| formula | symmetry | theory | result | experiment |
|---|---|---|---|---|
| Sc2SiTe4 | C2/m | Boltzmann equation in r²SCAN+rVV10 | relative coherence contribution to the lattice thermal conductivity at 300 K (BTE, r2SCAN) 18.60 %; κ_lat anisotropy (most conductive over least conductive direction) at T = 300 K in r2SCAN with a dispersion correction 1.52; vdW-corrected r2SCAN phonon thermal conductivity κ_ph in the direction of poorest heat conduction at 300 K 0.97 W/(m K); r2SCAN+vdW average phonon linewidth-to-frequency ratio at 300 K 6.1 %; isotropic average of the lattice thermal conductivity tensor at 300 K (Boltzmann transport, r2SCAN meta-GGA) 1.17 W/(m K) | - |
| MgCd2ZnTe4 | I-4 | Boltzmann equation in r²SCAN+rVV10 | relative coherence contribution to the lattice thermal conductivity at 300 K (BTE, r2SCAN) 2.00 %; anisotropy factor κ_lat(max)/κ_lat(min) at T = 300 K from the BTE with the r2SCAN meta-GGA 1.09; 300 K lattice thermal conductivity (LTC) in the lowest-κ direction from r2SCAN Boltzmann transport calculations 4.43 W/(m K); mean relative phonon linewidth at 300 K (BTE, r2SCAN) 1.50 %; isotropic average of the lattice thermal conductivity tensor at 300 K (Boltzmann transport, r2SCAN meta-GGA) 4.71 W/(m K) | - |
| ilmenite magnesium titanate | - | Boltzmann equation in r²SCAN+rVV10 | relative coherence contribution to the lattice thermal conductivity at 300 K (BTE, r2SCAN) 4.19 %; anisotropy factor κ_lat(max)/κ_lat(min) at T = 300 K from the BTE with the r2SCAN meta-GGA 1.08; 300 K lattice thermal conductivity (LTC) in the lowest-κ direction from r2SCAN Boltzmann transport calculations 12.35 W/(m K); mean relative phonon linewidth at 300 K (BTE, r2SCAN) 1.64 %; mean phonon thermal conductivity κ_ph at 300 K calculated using r2SCAN with van der Waals corrections 13.0 W/(m K) | thermal conductivity 6.7 W/(m K) (ceramic, 298 K, 1.7% porosity) |
| Ag2ZnSiTe4 | I-4 | Boltzmann equation in r²SCAN | relative coherence contribution to the lattice thermal conductivity at 300 K (BTE, r2SCAN) 6.92 %; anisotropy factor κ_lat(max)/κ_lat(min) at T = 300 K from the BTE with the r2SCAN meta-GGA 1.07; 300 K lattice thermal conductivity (LTC) in the lowest-κ direction from r2SCAN Boltzmann transport calculations 1.20 W/(m K); mean relative phonon linewidth at 300 K (BTE, r2SCAN) 3.78 %; isotropic average of the lattice thermal conductivity tensor at 300 K (Boltzmann transport, r2SCAN meta-GGA) 1.25 W/(m K); average lattice thermal conductivity at 300 K for a grain size of 50 nm (r2SCAN) 0.6 W/(m K) | - |
| In₂Se₄Te | I4/m, #87 | Boltzmann equation in r²SCAN+rVV10 | relative coherence contribution to the lattice thermal conductivity at 300 K (BTE, r2SCAN) 2.39 %; anisotropy factor κ_lat(max)/κ_lat(min) at T = 300 K from the BTE with the r2SCAN meta-GGA 1.35; 300 K lattice thermal conductivity (LTC) in the lowest-κ direction from r2SCAN Boltzmann transport calculations 2.93 W/(m K); mean relative phonon linewidth at 300 K (BTE, r2SCAN) 1.90 %; isotropic average of the lattice thermal conductivity tensor at 300 K (Boltzmann transport, r2SCAN meta-GGA) 3.26 W/(m K) | - |
| magnesium sesquicarbide | C2/m, #12 | Boltzmann equation in r²SCAN | relative coherence contribution to the lattice thermal conductivity at 300 K (BTE, r2SCAN) 2.03 %; anisotropy factor κ_lat(max)/κ_lat(min) at T = 300 K from the BTE with the r2SCAN meta-GGA 1.41; 300 K lattice thermal conductivity (LTC) in the lowest-κ direction from r2SCAN Boltzmann transport calculations 12.46 W/(m K); mean relative phonon linewidth at 300 K (BTE, r2SCAN) 1.57 %; isotropic average of the lattice thermal conductivity tensor at 300 K (Boltzmann transport, r2SCAN meta-GGA) 14.30 W/(m K); average lattice thermal conductivity at 300 K for a grain size of 20 nm (r2SCAN) 6.92 W/(m K) | - |
| OSeTi | P2₁3, #198 | Boltzmann equation in r²SCAN | relative coherence contribution to the lattice thermal conductivity at 300 K (BTE, r2SCAN) 2.80 %; anisotropy factor κ_lat(max)/κ_lat(min) at T = 300 K from the BTE with the r2SCAN meta-GGA 1.00; 300 K lattice thermal conductivity (LTC) in the lowest-κ direction from r2SCAN Boltzmann transport calculations 7.84 W/(m K); mean relative phonon linewidth at 300 K (BTE, r2SCAN) 1.72 %; lattice thermal conductivity (κ_xx + κ_yy + κ_zz)/3 at 300 K in r2SCAN 7.84 W/(m K) | - |
| GeO₈Zr₃ | I4̄2m, #121 | Boltzmann equation in r²SCAN | relative coherence contribution to the lattice thermal conductivity at 300 K (BTE, r2SCAN) 11.00 %; anisotropy factor κ_lat(max)/κ_lat(min) at T = 300 K from the BTE with the r2SCAN meta-GGA 1.27; κ_lat along the lowest-conductivity axis (T = 300 K, r²SCAN) 3.80 W/(m K); mean relative phonon linewidth at 300 K (BTE, r2SCAN) 2.30 %; isotropic average of the lattice thermal conductivity tensor at 300 K (Boltzmann transport, r2SCAN meta-GGA) 4.52 W/(m K) | - |
| strontium metavanadate | Pbcn, #60 | Boltzmann equation in r²SCAN | relative coherence contribution to the lattice thermal conductivity at 300 K (BTE, r2SCAN) 22.00 %; anisotropy factor κ_lat(max)/κ_lat(min) at T = 300 K from the BTE with the r2SCAN meta-GGA 2.23; 300 K lattice thermal conductivity (LTC) in the lowest-κ direction from r2SCAN Boltzmann transport calculations 1.77 W/(m K); mean relative phonon linewidth at 300 K (BTE, r2SCAN) 3.00 %; isotropic average of the lattice thermal conductivity tensor at 300 K (Boltzmann transport, r2SCAN meta-GGA) 2.76 W/(m K) | - |
| Cu2Al2TeS3 | C2 | Boltzmann equation in r²SCAN | relative coherence contribution to the lattice thermal conductivity at 300 K (BTE, r2SCAN) 2.06 %; anisotropy factor κ_lat(max)/κ_lat(min) at T = 300 K from the BTE with the r2SCAN meta-GGA 1.26; 300 K lattice thermal conductivity (LTC) in the lowest-κ direction from r2SCAN Boltzmann transport calculations 5.01 W/(m K); mean phonon Γ/ω (r2SCAN, 300 K) 3.2 %; lattice thermal conductivity (κ_xx + κ_yy + κ_zz)/3 at 300 K in r2SCAN 5.75 W/(m K) | - |
| CaHf(BO3)2 | R-3 | Boltzmann equation in r²SCAN | relative coherence contribution to the lattice thermal conductivity at 300 K (BTE, r2SCAN) 3.54 %; anisotropy factor κ_lat(max)/κ_lat(min) at T = 300 K from the BTE with the r2SCAN meta-GGA 1.66; κ_lat along the lowest-conductivity axis (T = 300 K, r²SCAN) 4.67 W/(m K); mean relative phonon linewidth at 300 K (BTE, r2SCAN) 1.60 %; isotropic average of the lattice thermal conductivity tensor at 300 K (Boltzmann transport, r2SCAN meta-GGA) 6.71 W/(m K) | - |
| calcite-type GaBO3 | R-3c | Boltzmann equation in r²SCAN | relative coherence contribution to the lattice thermal conductivity at 300 K (BTE, r2SCAN) 2.10 %; anisotropy factor κ_lat(max)/κ_lat(min) at T = 300 K from the BTE with the r2SCAN meta-GGA 1.03; 300 K lattice thermal conductivity (LTC) in the lowest-κ direction from r2SCAN Boltzmann transport calculations 16.93 W/(m K); mean relative phonon linewidth at 300 K (BTE, r2SCAN) 1.09 %; isotropic average of the lattice thermal conductivity tensor at 300 K (Boltzmann transport, r2SCAN meta-GGA) 17.12 W/(m K); average lattice thermal conductivity at 300 K for a grain size of 20 nm (r2SCAN) 6.82 W/(m K) | - |
| LaOPZn | P4/nmm, #129 | Boltzmann equation in r²SCAN | relative coherence contribution to the lattice thermal conductivity at 300 K (BTE, r2SCAN) 1.68 %; anisotropy factor κ_lat(max)/κ_lat(min) at T = 300 K from the BTE with the r2SCAN meta-GGA 2.69; κ_lat along the lowest-conductivity axis (T = 300 K, r²SCAN) 3.73 W/(m K); mean relative phonon linewidth at 300 K (BTE, r2SCAN) 2.04 %; isotropic average of the lattice thermal conductivity tensor at 300 K (Boltzmann transport, r2SCAN meta-GGA) 7.95 W/(m K) | - |
| Al₂GeSe | I4̄2d, #122 | Boltzmann equation in r²SCAN | relative coherence contribution to the lattice thermal conductivity at 300 K (BTE, r2SCAN) 1.16 %; κ_ph anisotropy (most conductive over least conductive direction) at T = 300 K in r2SCAN 1.06; κ_lat along the lowest-conductivity axis (T = 300 K, r²SCAN) 21.62 W/(m K); mean phonon Γ/ω (r2SCAN, 300 K) 0.8 %; isotropic average of the lattice thermal conductivity tensor at 300 K (Boltzmann transport, r2SCAN meta-GGA) 22.48 W/(m K) | - |
| O₇Pb₄Rb₂ | P1̄, #2 | Boltzmann equation in r²SCAN | relative coherence contribution to the lattice thermal conductivity at 300 K (BTE, r2SCAN) 15.76 %; κ_ph anisotropy (most conductive over least conductive direction) at T = 300 K in r2SCAN 3.14; κ_lat along the lowest-conductivity axis (T = 300 K, r²SCAN) 0.96 W/(m K); mean phonon Γ/ω (r2SCAN, 300 K) 2.9 %; isotropic average of the lattice thermal conductivity tensor at 300 K (Boltzmann transport, r2SCAN meta-GGA) 1.68 W/(m K) | - |
| BiGa₂P | I4̄2d, #122 | Boltzmann equation in r²SCAN+rVV10 | relative coherence contribution to the lattice thermal conductivity at 300 K (BTE, r2SCAN) 1.00 %; anisotropy factor κ_lat(max)/κ_lat(min) at T = 300 K from the BTE with the r2SCAN meta-GGA 1.22; 300 K lattice thermal conductivity (LTC) in the lowest-κ direction from r2SCAN Boltzmann transport calculations 10.78 W/(m K); mean relative phonon linewidth at 300 K (BTE, r2SCAN) 0.50 %; mean phonon thermal conductivity κ_ph at 300 K calculated using r2SCAN with van der Waals corrections 12.3 W/(m K) | - |